First-principles data

Re3Ga (I4/mmm) | PET-OMat-S (machine-learned potential) | second-order elastic constant C11 250.7 GPa | second-order elastic constant C12 243.9 GPa | second-order elastic constant C13 247.2 GPa | second-order elastic constant C33 263.8 GPa | second-order elastic constant C44 43.23 GPa | maximum zone-centre phonon frequency ω_max of the modelled cell 210.0 1/cm
Cu₂AgPt (No. 123) | EAM (force field) | second-order elastic constant C11 189.4 GPa | second-order elastic constant C12 22.07 GPa | second-order elastic constant C13 110.1 GPa | second-order elastic constant C33 195.9 GPa | second-order elastic constant C44 63.89 GPa
NbTaLiKO₆ (No. 146), superlattice period 1 + 1 | GGA-PBEsol (remark: doubtful: the cell is unstable against strain in DFT) | second-order elastic constant C11 142.3 GPa | second-order elastic constant C12 15.58 GPa | second-order elastic constant C13 21.44 GPa | second-order elastic constant C33 188.2 GPa | second-order elastic constant C44 -63.38 GPa
InBN₂ (No. 156) | GGA-PBE (remark: doubtful: the cell is unstable against strain in DFT) | second-order elastic constant C11 -219.9 GPa | second-order elastic constant C12 552.8 GPa | second-order elastic constant C13 101.5 GPa | second-order elastic constant C33 530.8 GPa | second-order elastic constant C44 30.66 GPa
CuLiF₂ (No. 194) | PET-MAD-S 1.6 (machine-learned potential) | second-order elastic constant C11 123.3 GPa | second-order elastic constant C12 51.27 GPa | second-order elastic constant C13 70.25 GPa | second-order elastic constant C33 170.0 GPa | second-order elastic constant C44 -33.07 GPa | maximum zone-centre phonon frequency ω_max of the modelled cell 503.5 1/cm
BiNaSe₂ (No. 156) | PET-MAD-S 1.6+D3(BJ) (machine-learned potential) | second-order elastic constant C11 39.75 GPa | second-order elastic constant C12 45.85 GPa | second-order elastic constant C13 9.33 GPa | second-order elastic constant C33 34.60 GPa | second-order elastic constant C44 6.91 GPa | maximum zone-centre phonon frequency ω_max of the modelled cell 205.4 1/cm